First-principles data

Calculations on YTaN2O (P4mm, No. 99) with PET-MAD-S 1.6+D3(BJ) (machine-learned potential) (remark: doubtful: it relaxed to a cell whose proportions differ from the given one's by over 8%) yield a volume per atom of 13.4 Å^3/atom.

Calculations on Nb3Ru4Ti (I4/mmm) with r²SCAN yield a volume per atom of 15.4 Å^3/atom.

With PET-OMat-S (machine-learned potential), we obtain for Sc3Pt4Zn2 (C2/m, No. 12) a volume per atom of 17.3 Å^3/atom.

Calculations on InAlO3 (R3c, No. 161) (-1% biaxial strain parallel to (0001)) with PET-MAD-S 1.6 (machine-learned potential) yield a volume per atom of 10.1 Å^3/atom.